[HSE06] orthorhombic WMn₂AlB₄ (space group Pmmm, #47): magnetic moment = 0.6 μB per atom
[r2SCAN+rVV10] HfW3Se5Te3 (space group P3m1): volume = 24 Å³ per atom
[WC] beta-BeO: electron effective mass m* = 0.57 m_0
[r2SCAN] tetragonal FeRhCu (space group P4/nmm, #129), on the lattice of FeRhPd: D(E) averaged from about 0.2 eV below to about 0.2 eV above EF = 1.016 states/eV per atom, spin polarization near the Fermi level = -20.06 %, maximum local spin moment = 3.102 μ_B
[HISS] rhombohedral Nb₄W₂AgCu (space group R3̄m, #166): volume = 17 Å³ per atom
[PBEsol] orthorhombic Mg₃ZnO₄ (space group Cmmm, #65): arithmetic mean of the Voigt and Reuss shear moduli = 105.5 GPa, polycrystalline Young's modulus (Hill) = 260.8 GPa, Poisson's ratio νH in the Hill approximation = 0.236, longitudinal sound velocity vl (polycrystalline) = 8.284 km s⁻¹, isotropic aggregate VS = 4.871 km s⁻¹, elastic-constant Debye temperature TD = 760.5 K
[PBEsol] hexagonal FeNiP (space group P6̄2m, #189): D(E) averaged from about 0.2 eV below to about 0.2 eV above EF = 0.619 states/eV per atom, spin polarization near the Fermi level = -70.91 %, maximum local spin moment = 1.290 μ_B, MAE (positive for easy axis) = -0.066 meV/atom, Ku = -0.997 MJ/m³, M_orb for the most magnetic atomic species = 0.031 μ_B
[PBEsol] rhombohedral Ba₂PdTe (space group R3̄m, #166): hole conductivity effective mass (directional harmonic mean) = 0.213 m_0
[EAM (force field)] monoclinic FeCo₃Pd₄Ni₆ (space group Pm, #6): bulk modulus B = 155 GPa
[PBEsol] monoclinic Ca₂Fe₂Pb₂C (space group C2/m, #12): D(E) averaged from about 0.2 eV below to about 0.2 eV above EF = 0.554 states/eV per atom
[r2SCAN] trigonal BAl₂P₂As (space group P3m1, #156): volume = 18 Å³ per atom
[HSE06] trigonal Al₆AsN₅ (space group P31m, #157) (remark: doubtful): hole conductivity effective mass (directional harmonic mean) = 1.588 m_0